[DFT-r2SCAN] alpha-quartz germanium dioxide, substitutional cadmium impurity at the germanium site: d_min(Cd–O), q = 0 = 2.03 Å, displacement of Cd from the lattice site in charge state 0 = 1.42 Å, d_min(Cd–O), q = -1 = 2.08 Å, displacement of Cd from the lattice site in charge state -1 = 0.50 Å, d_min(Cd–O), q = -2 = 2.15 Å, displacement of Cd from the lattice site in charge state -2 = 0.22 Å
[DD-RSH-CAM] HZO (P1̄, No. 2), substitutional cadmium impurity at the zirconium site, alloy with ordered site occupancies: d_min(Cd–O), q = +1 = 2.14 Å, displacement of Cd from the lattice site in charge state +1 = 0.30 Å, d_min(Cd–O), q = 0 = 2.16 Å, displacement of Cd from the lattice site in charge state 0 = 0.24 Å, d_min(Cd–O), q = -2 = 2.17 Å, displacement of Cd from the lattice site in charge state -2 = 0.07 Å
[DFT-r2SCAN] trigonal yttrium oxyfluoride, substitutional cadmium impurity at the yttrium site: d_min(Cd–O), q = -4 = 2.51 Å, displacement of Cd from the lattice site in charge state -4 = 0.58 Å
[DFT-r2SCAN] zircon (ZrSiO₄), substitutional cadmium impurity at the zirconium site: d_min(Cd–O), q = 0 = 2.15 Å, displacement of Cd from the lattice site in charge state 0 = 0.23 Å, d_min(Cd–O), q = -1 = 2.21 Å, displacement of Cd from the lattice site in charge state -1 = 0.04 Å, d_min(Cd–O), q = -2 = 2.22 Å, displacement of Cd from the lattice site in charge state -2 = 0.00 Å